Simulation summary

With GGA-PBEsol, we obtain for Ba3O9Sc4 (space group R-3, #148) (remark: doubtful) a hole effective mass (harmonic mean over directions) of 1.423 m0.
With EV93, we obtain for BaS4SrZr (space group P21/m, #11) a hole effective mass (harmonic mean over directions) of 1.596 m0.
With N12, we obtain for LiAuPbTe2 (space group P2/c) a hole effective mass (harmonic mean over directions) of 0.450 m0.
Calculations on GaMg4NbO8 (space group F-43m, #216) with r²SCAN yield a hole effective mass (harmonic mean over directions) of 1.045 m0.
Calculations on Al4As4BiGa (space group I-4m2, #119) with r²SCAN yield a hole effective mass (harmonic mean over directions) of 0.332 m0.
Calculations on AgCsS (space group P63/mmc, #194) with DFT-LDA yield a hole effective mass (harmonic mean over directions) of 0.169 m0.
With GGA-PBEsol, we obtain for F3NSr3 (space group Pm-3m, #221) a hole effective mass (harmonic mean over directions) of 0.518 m0, a modulus of rigidity (Hill average) of 41.95 GPa, an aggregate Young's modulus Y (VRH) of 103.5 GPa, an elastic modulus C11 of 143.0 GPa and an elastic modulus C12 of 25.70 GPa.
Calculations on ZnMoO4 (zinc molybdate) (space group I41/a, #88) with AM05 yield a hole effective mass (harmonic mean over directions) of 3.247 m0.
Calculations on BrH4ILiNaO2 (space group Pm, #6) with r²SCAN (remark: doubtful) yield a hole effective mass (harmonic mean over directions) of 0.977 m0.
With r2SCAN+D4, we obtain for AgBa2I6Tl (space group R3, #146) a hole effective mass (harmonic mean over directions) of 0.920 m0.
Calculations on Li2SSnTe3Zn (space group Cm, #8) with r²SCAN (remark: doubtful) yield a hole effective mass (harmonic mean over directions) of 0.697 m0.
Calculations on BrCs2I3Pb (space group Immm, #71) with MGGAC yield a hole effective mass (harmonic mean over directions) of 0.317 m0.
With TM, we obtain for AuAlS2 (space group I-42d) a hole effective mass (harmonic mean over directions) of 0.719 m0.
With r2SCAN+rVV10, we obtain for Cd3MgS3Te (space group R3m) a hole effective mass (harmonic mean over directions) of 0.401 m0.
With HSE, we obtain for Cl3Cs2IMg (space group Immm, #71) a hole effective mass (harmonic mean over directions) of 1.324 m0.
With GGA-PBEsol, we obtain for Li2CaOS (space group P4/mmm) a hole effective mass (harmonic mean over directions) of 0.711 m0, a modulus of rigidity (Hill average) of 51.06 GPa, an aggregate Young's modulus Y (VRH) of 123.1 GPa, an elastic modulus C11 of 132.1 GPa and an elastic modulus C12 of 53.23 GPa.